Calculated properties

[r2SCAN+rVV10] free-standing rutile (P42/mnm) TiO2(110) slab with 4 cation layers, 2×1 cell, with 1 NH3 taken up on each face per 38 Å² cell (remark: not checked against measurements; these methods wrongly put other TiO2 phases below rutile): formation energy from bulk rutile (P42/mnm) and free NH3 molecules at 0 K = 96.5 meV per cation